(CH3)3CNH2* dissociation to CH3C(CH2)(CH3)NH2* + H* on PF3/Ru(0001) with 2.9 PF3 species/nm², 1.02 nm² of surface per periodic cell
functional: r2SCAN+rVV10//rev-vdW-DF2
remark: the same calculation in rev-vdW-DF2 missed its lab check on clean surfaces' barriers; any barrier to entering the layer is left out
transition-state energy relative to the gas-phase reactant: -1.15 eV